Calculated properties

rhombohedral CdPbSeTe (11-20) surface (R3m, #160), slab thickness = 4.4 Å
functional: WC
E_vac − E_CBM: 3.3 eV

MoCoNiSi3 (R3m), (11-20) surface, 3.8 Å film
functional: DFT (PBE)
DOS within ~0.2 eV of E_F: 0.977 states/eV per atom